Computed values

r2SCAN gives Y2FeIr2 (Immm) a compression modulus of 134 GPa.